Computed values

| Compound | Space group | Functional | Result |
|---|---|---|---|
| C$_{7}$H$_{13}$ClN$_{2}$O | P$\bar{1}$, No. 2 | r²SCAN+rVV10 | electron effective mass m$_{e}$* (3° off the b-axis) 2.8 m_e |
| Sc3MoC3 | Cmcm | DFT (r2SCAN) | optical reflectivity R at 450 nm 39 %; optical reflectivity R at 550 nm 41 %; optical reflectivity R at 633 nm 45 %; optical reflectivity R at 650 nm 46 % |
| BaMn(PO$_{4}$)$_{2}$ | C2/m, No. 12 | r²SCAN+U | distance to the convex hull 0.0 meV/atom; density 4.05 g/cc |
| BaCeAgSe3 | Cmcm | hybrid DFT (HSE06) | computed minimum direct band gap 2.52 eV |